First-principles data

Formula, Symmetry, System, Method, Remark, Result
Chevrel-phase SrMo6Se8, -, "P atom occupying a Se lattice site (PSe) (3-fold site), on 1 of 16 sublattice sites", r²SCAN, -, lattice constant a 9.627 Å; unit-cell edge length c 12.14 Å; average bond length at the dopant site (3 nearest neighbors) 2.418 Å; relative variation of the volume per atom -0.580 %
(11-20) ordered Ba0.5Sr0.25Ca0.25 surface, No. 160, 8.3 Å thick layer, TASK, "doubtful: the cells may differ in a second way, such as a distortion that only some of them made, so their differences needn't come from the stated change", N(E) within ~0.2 eV of E_F 1.425 states/eV per atom
Cs2LiAgBrCl3, No. 25, -, MACE-MPA-0 (machine-learned potential), -, volume 33 Å³/atom
RhTeCl, No. 12, "ultrathin sheet, layer count 1", r2SCAN+rVV10, -, harmonic average of the effective mass of holes over crystal directions 4.872 m₀
PdCu5, No. 65, -, GGA-PBEsol, -, ΔH_f -0.1 eV per atom
Sc2GaAl3N6, No. 99, "Ca atom occupying a Sc lattice site (CaSc) (site 1 of 2), on 1 of 8 sublattice sites", SCAN+rVV10, doubtful: it includes the strain energy of another functional's geometry, energy of substitution 4.5 eV
Ag4Cl2IBr, I-4, -, r²SCAN, -, volume 30 Å³/atom
Hf6ReW2Pt3, No. 65, -, HSEsol, -, N(E) within ~0.4 eV of E_F 0.458 states/eV per atom; mixing energy relative to Hf2RePt and Hf2WPt in the P4/mmm structure 4.077 meV atom⁻¹
Mn2AlSi, -, "film, in (100) orientation,, thickness t ≈ 8 Å (ordered-cell indices)", r²SCAN, -, electron work function 4.5 eV
V2ReMoS8, Pmm2, "neutral Mo-on-V antisite (site 1 of 2), 24-atom cell", PBEsol+DMFT, "doubtful: differences from other cells or methods may come from unequal k-meshes, smearings or other settings", highest long-lived on-site d-electron moment in the paramagnetic (PM) phase 0.085 Bohr magnetons; largest equal-time local magnetic moment of any d shell 1.776 Bohr magnetons
Cd8La2LiZn, No. 25, -, GGA-PBEsol, -, volume 22 Å³/atom
Pb2Sn2S3Se, R-3m, "(10-10) surface, 6.0 Å film", r²SCAN, -, VBM depth below vacuum 4.3 eV
FePd3Au, No. 15, -, MACE-MPA-0 (machine-learned potential), -, volume 15 Å³/atom
Mg3RhPt2In3, No. 157, "neutral antisite Pt on the Rh sublattice (PtRh), 54-atom simulation cell, with respect to the elemental phases", PET-OMAD-S (machine-learned potential), -, E_f -0.2 eV
(1 0 1) GdFe2B2 surface, No. 139, 6.7 Å thick layer, GGA-PBEsol, -, magnetic moment per atom 1.9 μB/atom
ordered KIrTe0.5Se1.5, No. 8, -, r²SCAN, -, volume 24 Å³/atom
(0 1 0) CaAu3Sn3 surface, No. 11, 4.7 Å thick layer, HSE, doubtful, N(E) within ~0.2 eV of E_F 0.229 states/eV per atom
LiInW2O8, No. 15, "neutral vacant O site (VO) (site 2 of 4), cell size N_atoms = 48", HSE, -, displacement d_max of the most displaced host atom 0.996 Å
CaTi2O4, Cmcm, -, r²SCAN, -, bulk elastic modulus 197 GPa
(1 1 0) Mg5Rh4In surface, No. 123, 8.8 Å thick layer, GGA-PBEsol, -, electron work function 4.3 eV
Sr2MgPd4Si3, No. 115, "neutral antisite Si on the Pd sublattice (SiPd) (site 1 of 3), cell size N_atoms = 40", r2SCAN+SOC, -, N(E) within ~0.4 eV of E_F 0.447 states/eV per atom
ordered Na0.5Li0.5BeAs, No. 164, "neutral antisite As on the Be sublattice (AsBe), cell size N_atoms = 54", GGA-PBEsol, -, computed maximum gap around the Fermi energy 1.073 eV; computed HOMO-LUMO gap 0.000 eV
TiCl3, C2/c, "sheet, 2 layers", HSE06+D3(BJ), "doubtful: the cells may differ in a second way, such as a distortion that only some of them made, so their differences needn't come from the stated change", computed E_gap 2.5 eV
MnGa2O4, C2/m, -, r2SCAN+rVV10, not the ground state, volume 11 Å³/atom